DFT results

1. Cu<sub>2</sub>AsF<sub>6</sub> in No. 15: r2SCAN+U+rVV10 closest As–F contact distance 1.74 Å, closest Cu–F contact distance 1.93 Å
2. CsMg<sub>2</sub>In<sub>2</sub>Cl<sub>7</sub> in No. 155: r2SCAN+rVV10 closest Mg–Cl contact distance 2.32 Å, closest In–Cl contact distance 2.82 Å, closest Cs–Cl contact distance 3.44 Å
3. Rb3TlBi2Se6 in C2/m: r2SCAN+rVV10 closest Tl–Se contact distance 2.89 Å, closest Bi–Se contact distance 2.96 Å, closest Rb–Se contact distance 3.39 Å
4. YbPt(CO<sub>3</sub>)<sub>2</sub> in No. 2: r²SCAN closest C–O contact distance 1.27 Å, closest Pt–O contact distance 2.04 Å, closest Yb–O contact distance 2.37 Å
5. Cs<sub>2</sub>VBr<sub>4</sub>Cl<sub>2</sub> in No. 69: r2SCAN+U+rVV10 closest V–Cl contact distance 2.30 Å, closest V–Br contact distance 2.49 Å, closest Cs–Br contact distance 3.68 Å
6. Ac<sub>2</sub>CuPdO<sub>6</sub> in No. 14: r2SCAN+U closest Cu–O contact distance 1.98 Å, closest Pd–O contact distance 2.01 Å, closest Ac–O contact distance 2.54 Å
7. Nb<sub>4</sub>SnGeC<sub>2</sub> in No. 187: r²SCAN closest Nb–C contact distance 2.20 Å, closest Nb–Ge contact distance 2.72 Å, closest Nb–Sn contact distance 2.98 Å
8. Rb<sub>2</sub>Cu<sub>2</sub>Si<sub>8</sub>O<sub>19</sub> in No. 11: r²SCAN closest Si–O contact distance 1.58 Å, closest Cu–O contact distance 1.90 Å, closest Rb–O contact distance 3.00 Å
9. Y3CoGa5 in P-62m: r²SCAN closest Co–Ga contact distance 2.63 Å, nearest-neighbour Ga–Ga distance 2.71 Å, closest Y–Co contact distance 2.75 Å
10. FePd<sub>2</sub>Pt in No. 123: r²SCAN closest Fe–Pt contact distance 2.72 Å, nearest-neighbour Pd–Pd distance 2.72 Å
11. Sc<sub>4</sub>Co<sub>2</sub>PtZn in No. 166: r²SCAN closest Sc–Co contact distance 2.79 Å, closest Sc–Pt contact distance 2.79 Å, closest Sc–Zn contact distance 2.80 Å
12. Cu<sub>5</sub>Au<sub>7</sub> in No. 12: r²SCAN nearest-neighbour Cu–Cu distance 2.58 Å, closest Cu–Au contact distance 2.63 Å
13. AgPuTe2 in P-421m: r2SCAN+rVV10 closest Ag–Te contact distance 2.92 Å, closest Pu–Te contact distance 3.06 Å
14. Sr<sub>3</sub>Pd in No. 62: r²SCAN closest Sr–Pd contact distance 3.07 Å
15. La<sub>3</sub>Pt<sub>8</sub>Zn in No. 160: r²SCAN nearest-neighbour Pt–Pt distance 2.71 Å, closest Pt–Zn contact distance 2.74 Å, closest La–Pt contact distance 3.04 Å
16. Eu<sub>3</sub>WO<sub>6</sub>Cl<sub>3</sub> in No. 176: r²SCAN closest W–O contact distance 1.92 Å, closest Eu–O contact distance 2.36 Å, closest Eu–Cl contact distance 2.91 Å
17. YNi2Al2 in P4/nmm: r²SCAN closest Ni–Al contact distance 2.36 Å, closest Y–Ni contact distance 3.11 Å
18. Be2Li2RbF7 in P21/c: r²SCAN closest Be–F contact distance 1.53 Å, closest Li–F contact distance 1.82 Å, closest Rb–F contact distance 2.84 Å
19. VAlB in No. 63: r²SCAN nearest-neighbour B–B distance 1.75 Å, closest V–B contact distance 2.24 Å, closest Al–B contact distance 2.27 Å
20. Au<sub>2</sub>P<sub>2</sub>S<sub>6</sub> in No. 12: r2SCAN+rVV10 closest P–S contact distance 1.99 Å, closest Au–S contact distance 2.48 Å
21. LaOsSi<sub>3</sub> in No. 107: r²SCAN closest Os–Si contact distance 2.36 Å, closest La–Si contact distance 3.13 Å
22. Zn4AsNBr2 in I-4: r²SCAN closest Zn–N contact distance 1.92 Å, closest Zn–As contact distance 2.34 Å, closest Zn–Br contact distance 2.73 Å
23. Cs<sub>2</sub>P<sub>2</sub>S<sub>6</sub> in No. 71: r2SCAN+rVV10 closest P–S contact distance 1.97 Å, closest Cs–S contact distance 3.60 Å
24. La<sub>3</sub>GaAl<sub>3</sub> in No. 12: r²SCAN nearest-neighbour Al–Al distance 2.64 Å, closest Ga–Al contact distance 2.64 Å, closest La–Al contact distance 3.23 Å
25. HgSO<sub>4</sub>·3H<sub>2</sub>O in No. 9: r2SCAN+rVV10 closest H–O contact distance 0.98 Å, closest S–O contact distance 1.48 Å, closest Hg–O contact distance 2.26 Å
26. C3H10CdNO7P in Cc, monoclinic: r2SCAN+rVV10 closest H–O contact distance 0.97 Å, closest N–H contact distance 1.04 Å, closest H–C contact distance 1.09 Å, closest C–O contact distance 1.25 Å, closest P–O contact distance 1.52 Å, closest Cd–O contact distance 2.22 Å
27. Rh<sub>2</sub>BiSb in No. 14: r²SCAN closest Rh–Sb contact distance 2.66 Å, closest Rh–Bi contact distance 2.75 Å
28. NaAg<sub>2</sub>PuCl<sub>6</sub> in No. 148: r2SCAN+U closest Ag–Cl contact distance 2.66 Å, closest Pu–Cl contact distance 2.74 Å, closest Na–Cl contact distance 2.79 Å
29. Y<sub>2</sub>TiPt<sub>4</sub>Ga<sub>3</sub> in No. 115: r²SCAN closest Pt–Ga contact distance 2.47 Å, closest Ti–Pt contact distance 2.59 Å, closest Y–Ga contact distance 3.12 Å
30. C<sub>14</sub>H<sub>12</sub>N<sub>2</sub>O<sub>3</sub>S in No. 2: r2SCAN+rVV10 closest H–O contact distance 1.00 Å, closest C–H contact distance 1.08 Å, closest C–N contact distance 1.30 Å, closest C–O contact distance 1.34 Å, nearest-neighbour C–C distance 1.38 Å, closest O–S contact distance 1.43 Å
31. CuMoSbO<sub>6</sub> in No. 102: r2SCAN+U closest Mo–O contact distance 1.90 Å, closest Sb–O contact distance 1.94 Å, closest Cu–O contact distance 1.98 Å
32. CsCmGeS4 in P212121: r2SCAN+rVV10 closest Ge–S contact distance 2.18 Å, minimum Cm–S interatomic distance 2.83 Å, closest Cs–S contact distance 3.41 Å